First-principles data

Q: What does r2SCAN molecular dynamics give for the recoil ejection of Hf from the surface of fluorinated monoclinic HfO2(001) with 7.6 bridging F per nm² (kick along the outward normal to the Hf atom, which has 4 Hf-O and 2 Hf-F bonds to the surface and lies 1.13 Å below the highest atom, 1.06 nm² cell at 0 K, one trajectory after a recoil of 17.35 eV, the departing fragment being the kicked atoms with any ligands that hung on them, less any that have broken away) (remark: may be off, as the trajectory didn't conserve energy well)?
A: The local magnetic moment of the ejected fragment (atomic spheres) at 13.72 fs is 0.00 Bohr magnetons, the local magnetic moment of the ejected fragment (atomic spheres) at 25.44 fs is 0.00 Bohr magnetons, the local magnetic moment of the ejected fragment (atomic spheres) at 41.09 fs is 0.00 Bohr magnetons, the local magnetic moment of the ejected fragment (atomic spheres) at 58.63 fs is 0.00 Bohr magnetons, the local magnetic moment of the ejected fragment (atomic spheres) at 76.63 fs is 0.00 Bohr magnetons and the local magnetic moment of the ejected fragment (atomic spheres) at 103.55 fs is 0.00 Bohr magnetons.